Calculations on Al substituting for Ge (next to 5 Si, 2 Ta and 3 W) in TaWGe2Si2 (Amm2) (1 in 12) with PBEsol yield an a of 4.645 Å, a b lattice parameter of 4.644 Å, a length of lattice vector c of 8.162 Å, an average bond length at the dopant site (10 nearest neighbors) of 2.697 Å and a relative variation of the volume per atom of 0.077 %.

Calculations on TiCrN₂ (P4/mmm) with PBEsol yield an a of 2.940 Å, a length of lattice vector c of 4.132 Å, a density ρ of 5.944 g/cm^3, an average nearest-neighbor distance ⟨d_NN⟩ of 2.066 Å and a shortest nearest-neighbor distance of 2.066 Å.

Calculations on iron substituting for gallium (Fe_Ga) (site 3 of 3) in ordered In₀.₂₅Ga₀.₇₅N (P3m1) (1 in 12) with PBEsol yield an a of 3.266 Å, a length of lattice vector c of 10.71 Å, an average bond length at the dopant site (4 nearest neighbors) of 1.968 Å and a relative variation of the volume per atom of 0.095 %.

Calculations on selenium substituting for iodine (Se_I) (4-fold site) in RbPb₂I₅ (I4/mcm) (5% Se) with PBEsol yield an a of 8.783 Å, a length of lattice vector c of 15.71 Å, an average bond length at the dopant site (4 nearest neighbors) of 3.112 Å and a relative variation of the volume per atom of -0.302 %.

In the lab, MoB4 (P63/mmc) shows a density of 6.176 g/cm³. With PBEsol, we obtain for molybdenum tetraboride (MoB₄) (Immm) an a of 2.940 Å, a b lattice parameter of 4.949 Å, a length of lattice vector c of 5.755 Å, a density ρ of 5.521 g/cm^3, an average nearest-neighbor distance ⟨d_NN⟩ of 1.859 Å and a shortest nearest-neighbor distance of 1.774 Å.

Calculations on Ge substituting for Bi in Ca3TiCBi2 (P-6m2) (1 in 8) with PBE yield an a of 3.705 Å, a length of lattice vector c of 15.21 Å, an average bond length at the dopant site (12 nearest neighbors) of 3.457 Å and a relative variation of the volume per atom of -1.491 %.

Calculations on WMoC2 (P-3m1) with LDA yield an a of 2.882 Å and a length of lattice vector c of 5.682 Å.

With PBE, we obtain for oxygen substituting for nitrogen (O_N) (next to 3 In and 3 Sc) in YSc₂In₂N₅ (Cm) (1 in 15) an a of 10.93 Å, a b lattice parameter of 3.307 Å, a length of lattice vector c of 8.085 Å, an average bond length at the dopant site (6 nearest neighbors) of 2.380 Å and a relative variation of the volume per atom of 0.072 %.

Calculations on germanium substituting for aluminum (Ge_Al) (site 1 of 2) in Nb₃Mo₃Al₂ (Pmm2) (12.5% Ge) with PBEsol yield an a of 5.026 Å, a b lattice parameter of 5.030 Å, a length of lattice vector c of 5.022 Å, an average bond length at the dopant site (12 nearest neighbors) of 2.805 Å and a relative variation of the volume per atom of -0.215 %.

With PBEsol, we obtain for Li substituting for Ni (site 1 of 6) in MnFe2Pt3Ni6 (Pmm2) (16.7% Li) an a of 3.634 Å, a b lattice parameter of 3.593 Å, a length of lattice vector c of 11.10 Å, an average bond length at the dopant site (12 nearest neighbors) of 2.593 Å and a relative variation of the volume per atom of 0.366 %.

Measurements on Ba2CaOsO6 (Fm-3m) find a = 8.319 Å (double perovskite). Calculations on Ba₂CaOsO₆ (Fm-3m) with PBE yield an a of 8.440 Å, a density ρ of 6.640 g/cm^3, an average nearest-neighbor distance ⟨d_NN⟩ of 2.182 Å and a shortest nearest-neighbor distance of 1.937 Å.

In the lab, LiAlO2 (P41212) shows a = 5.169, c = 6.268 Å (γ, tetragonal) and a density of 2.615 g/cm³ (γ). Calculations on LiAlO2 (P41212) with PBE yield an a of 5.215 Å, a length of lattice vector c of 6.289 Å, a density ρ of 2.560 g/cm^3, an average nearest-neighbor distance ⟨d_NN⟩ of 1.817 Å and a shortest nearest-neighbor distance of 1.769 Å.